First-principles data

Task: estimate the LDA result for Y₄AsO₄Cl [P2/m, no. 10] (+0.5% [010] uniaxial strain).
Answer: hole effective mass (harmonic mean over directions) 0.682 m_e, energy relative to the unstrained structure 0.197 meV per atom and axial stress under uniaxial loading (tensile positive) 0.783 GPa

Q: What does r2SCAN give for Sc₃InB₂N₆ [C2, no. 5]?
A: The density ρ is 3.901 g/cc, the average nearest-neighbor distance ⟨dNN⟩ is 1.737 Å, the cell length a is 5.461 Å, the b lattice parameter is 11.38 Å, the unit-cell edge length c is 5.009 Å and the cell angle beta (conventional cell) is 103.6 °.